{"compound": "monoclinic AgCuIn2Te2Se2", "space_group": "C2, No. 5", "method": "r2SCAN+rVV10", "conduction-band density-of-states effective mass [m0]": 0.044, "effective density of states in the conduction band at 300 K [per cm³]": 2.3e+17, "energy separation to the next conduction band [eV]": 1.70, "effective hole mass [m0]": 0.67, "hole DOS effective mass [m0]": 1.1, "effective density of states in the valence band at 300 K [per cm³]": 3e+19}
{"compound": "tetragonal potassium gallium zirconium chloride KGaZrCl6", "space_group": "P4_2nm, No. 102", "method": "r2SCAN+rVV10", "conduction-band density-of-states effective mass [m0]": 13, "effective density of states in the conduction band at 300 K [per cm³]": 1.2e+21, "energy separation to the next conduction band [eV]": 0.00, "effective hole mass [m0]": 3.0, "hole DOS effective mass [m0]": 7.5, "effective density of states in the valence band at 300 K [per cm³]": 5.1e+20}
{"compound": "monoclinic potassium chromium oxide KCr3O5", "space_group": "C2/m, No. 12", "method": "r2SCAN+U", "conduction-band density-of-states effective mass [m0]": 5.5, "effective density of states in the conduction band at 300 K [per cm³]": 3.2e+20, "energy separation to the next conduction band of the same spin [eV]": 0.11, "ΔE from CBM to opposite-spin CBM [eV]": 0.25, "effective hole mass [m0]": 5.1, "hole DOS effective mass [m0]": 4.3}
{"compound": "monoclinic cesium sodium thallium oxide Cs2Na3TlO4", "space_group": "P2_1/c, No. 14", "method": "r²SCAN", "conduction-band density-of-states effective mass [m0]": 0.43, "effective density of states in the conduction band at 300 K [per cm³]": 7e+18, "energy separation to the next conduction band [eV]": 0.77, "effective hole mass [m0]": 5.1, "hole DOS effective mass [m0]": 9.5, "effective density of states in the valence band at 300 K [per cm³]": 7.3e+20}
{"compound": "FeF4", "space_group": "P212121", "method": "r2SCAN+U", "conduction-band density-of-states effective mass [m0]": 11, "effective density of states in the conduction band at 300 K [per cm³]": 9.5e+20, "energy separation to the next conduction band of the same spin [eV]": 0.00, "ΔE from CBM to opposite-spin CBM [eV]": 1.02, "effective hole mass [m0]": 1.6, "hole DOS effective mass [m0]": 1.1}
{"compound": "KTlHgF6", "space_group": "P312", "method": "r²SCAN", "conduction-band density-of-states effective mass [m0]": 0.71, "effective density of states in the conduction band at 300 K [per cm³]": 1.5e+19, "energy separation to the next conduction band [eV]": 2.90, "effective hole mass [m0]": 15, "hole DOS effective mass [m0]": 14, "effective density of states in the valence band at 300 K [per cm³]": 1.3e+21}
{"compound": "monoclinic lead cobalt protactinium oxide PbCoPaO5", "space_group": "C2/c, No. 15", "method": "r2SCAN+U", "conduction-band density-of-states effective mass [m0]": 23, "effective density of states in the conduction band at 300 K [per cm³]": 2.8e+21, "energy separation to the next conduction band of the same spin [eV]": 0.45, "effective hole mass [m0]": 3.7, "hole DOS effective mass [m0]": 4.3, "effective density of states in the valence band at 300 K [per cm³]": 2.2e+20}
{"compound": "rhombohedral silver bismuth tin sulfide Ag3Bi3SnS8", "space_group": "R-3m, No. 166", "method": "r²SCAN", "conduction-band density-of-states effective mass [m0]": 0.81, "effective density of states in the conduction band at 300 K [per cm³]": 1.8e+19, "energy separation to the next conduction band [eV]": 0.28, "effective hole mass [m0]": 0.37, "hole DOS effective mass [m0]": 1.2, "effective density of states in the valence band at 300 K [per cm³]": 3.1e+19}
{"compound": "KAg3F4", "space_group": "Pm-3n", "method": "r²SCAN", "conduction-band density-of-states effective mass [m0]": 0.53, "effective density of states in the conduction band at 300 K [per cm³]": 9.8e+18, "energy separation to the next conduction band [eV]": 3.01, "effective hole mass [m0]": 4.9, "hole DOS effective mass [m0]": 22, "effective density of states in the valence band at 300 K [per cm³]": 2.5e+21}
{"compound": "orthorhombic strontium lanthanum tin nitride SrLa2SnN4", "space_group": "Cmcm, No. 63", "method": "r²SCAN", "conduction-band density-of-states effective mass [m0]": 0.34, "effective density of states in the conduction band at 300 K [per cm³]": 5.1e+18, "energy separation to the next conduction band [eV]": 0.73, "effective hole mass [m0]": 2.4, "hole DOS effective mass [m0]": 3.7, "effective density of states in the valence band at 300 K [per cm³]": 1.8e+20}
{"compound": "orthorhombic yttrium zinc arsenide YZn3As3", "space_group": "Ama2, No. 40", "method": "r²SCAN", "conduction-band density-of-states effective mass [m0]": 1.7, "effective density of states in the conduction band at 300 K [per cm³]": 5.7e+19, "energy separation to the next conduction band [eV]": 0.00, "effective hole mass [m0]": 0.35, "hole DOS effective mass [m0]": 0.43, "effective density of states in the valence band at 300 K [per cm³]": 7.1e+18}
{"compound": "monoclinic yttrium tantalum oxide YTa3O9", "space_group": "P2_1/m, No. 11", "method": "r²SCAN", "conduction-band density-of-states effective mass [m0]": 1.3, "effective density of states in the conduction band at 300 K [per cm³]": 3.7e+19, "energy separation to the next conduction band [eV]": 0.12, "effective hole mass [m0]": 3.1, "hole DOS effective mass [m0]": 9.5, "effective density of states in the valence band at 300 K [per cm³]": 7.3e+20}
{"compound": "La4FeGa3O12", "space_group": "P-1", "method": "r2SCAN+U", "conduction-band density-of-states effective mass [m0]": 10, "effective density of states in the conduction band at 300 K [per cm³]": 8.3e+20, "energy separation to the next conduction band of the same spin [eV]": 0.04, "effective hole mass [m0]": 2.1, "hole DOS effective mass [m0]": 4.2, "effective density of states in the valence band at 300 K [per cm³]": 2.2e+20}
{"compound": "C11H14BrKN4O2Pt", "space_group": "C2/m", "method": "r2SCAN+rVV10", "conduction-band density-of-states effective mass [m0]": 5.9, "effective density of states in the conduction band at 300 K [per cm³]": 3.6e+20, "energy separation to the next conduction band [eV]": 0.71, "effective hole mass [m0]": 8.7, "hole DOS effective mass [m0]": 6.5, "effective density of states in the valence band at 300 K [per cm³]": 4.2e+20}
{"compound": "rhombohedral sodium zinc chloride Na2Zn3Cl8", "space_group": "R-3m, No. 166", "method": "r²SCAN", "conduction-band density-of-states effective mass [m0]": 0.41, "effective density of states in the conduction band at 300 K [per cm³]": 6.7e+18, "energy separation to the next conduction band [eV]": 0.60, "effective hole mass [m0]": 2.4, "hole DOS effective mass [m0]": 11, "effective density of states in the valence band at 300 K [per cm³]": 9.3e+20}
{"compound": "Fr3K(SeO3)2", "space_group": "P-3m1", "method": "r²SCAN", "conduction-band density-of-states effective mass [m0]": 9.5, "effective density of states in the conduction band at 300 K [per cm³]": 7.4e+20, "energy separation to the next conduction band [eV]": 0.00, "effective hole mass [m0]": 5.5, "hole DOS effective mass [m0]": 16, "effective density of states in the valence band at 300 K [per cm³]": 1.6e+21}